Computed values

AlZrO2N [P3m1] / rev-vdW-DF2 / theoretical density 4.48 g/cm3 / formation energy with respect to competing phases 262 meV/atom
α-Eu<sub>2</sub>GeS<sub>4</sub> / r2SCAN+rVV10 / theoretical density 5.00 g/cm3 / formation energy with respect to competing phases 7 meV/atom / E<sub>coh</sub> 4.64 eV per atom; vs lab value: density = 4.889 g/cm³ (α, monoclinic, 298 K, calculated from X-ray cell)
Cu<sub>2</sub>MgCaAs<sub>2</sub> [P4/nmm] / a calculation of effective masses (r2SCAN on HSE06's structure, without spin-orbit coupling) / minimum eigenvalue of the hole effective-mass tensor 0.16 mₑ / effective hole mass m<sub>h</sub>* along the direction of largest mass 0.88 mₑ / hole DOS mass 0.58 mₑ / separation ΔE between the top valence band and the next lower band at the hole band edge 0.00 eV / smallest energy separation to the next band among states near the valence band maximum 0.00 eV
CoSc<sub>2</sub>LiSi<sub>2</sub> [P-62m], spin-restricted / DFT (r2SCAN) / E<sub>form</sub> -0.65 eV per atom
Li2CrF6 [P42/mnm] / DFT (r2SCAN) / theoretical density 3.26 g/cm3 / formation energy with respect to competing phases -50 meV/atom / E<sub>coh</sub> 4.32 eV per atom
PbZnCs<sub>2</sub> [Cmcm] / DFT (r2SCAN) / high-frequency dielectric constant ε<sub>∞</sub> (r2SCAN) 9.53
AuRbBr<sub>3</sub> [I4/mmm] / hybrid DFT (HSE06) / calculated minimum direct band gap 0.87 eV
Cs2InAsTe [Ima2] / DFT (r2SCAN) / theoretical density 4.39 g/cm3 / formation energy with respect to competing phases 50 meV/atom / E<sub>coh</sub> 2.63 eV per atom